Calculated properties

Task: estimate the DD-PBE0 on HSE06 geometries result for O-site P (P_O) in rock-salt magnesium oxide (charge 0, spin 1/2, about D3d symmetry, nucleus: Mg with 6 O at 2.09 to 2.12 Å, 3.61 Å from the atom with the most spin, mean of 2 alike).
Answer: CQ(²⁵Mg) 0.51 MHz and atomic spin population (Voronoi partitioning) -0.002 electrons

Q: What does r2SCAN on HSE06 geometries give for Ti-site Mg (Mg_Ti) in rutile titanium dioxide (charge -1, spin 1/2, about Cs symmetry, nucleus: Mg with 6 O at 2.03 to 2.08 Å, part of the defect, 2.08 Å from the atom with the most spin) (remark: this charge is never the stable one)?
A: The CQ(²⁵Mg) is 2.42 MHz and the atomic spin population (Voronoi partitioning) is -0.004 electrons.